Calculated properties

formula	space group	system	functional	lattice constant a [Å]	cell parameter along the c axis [Å]	theoretical density [g/cm^3]	nearest-neighbor distance averaged over all atoms [Å]	d_min(O–first shell) [Å]	largest O–ligand distance in the first coordination shell [Å]	measured
zircon-type LuPO4	I41/amd	at 16 GPa	r²SCAN	6.585	5.851	7.067	1.628	1.521	1.521	LuPO4 (I41/amd) at ambient pressure: density = 6.53 g/cm³; LuPO4 (zircon, I41/amd) at ambient pressure: a = 6.798, c = 5.961 Å